Calculated properties

| Crystal | Symmetry | Case | Method | Remark | Surface energy [J/m2] |
|---|---|---|---|---|---|
| (110) NaInCl4 surface | Pbcn, orthorhombic | - | r²SCAN+rVV10 | - | 0.19 |
| (01-2) BiGa31O48 surface | P1, triclinic | - | r2SCAN | - | 1.23 |
| Sr7CdAl12O24Se2 | R3m | (0001) surface | r2SCAN | may be polar | 1.34 |
| (20-1) Ti3N2 surface | C2/m, monoclinic | - | r2SCAN | - | 2.19 |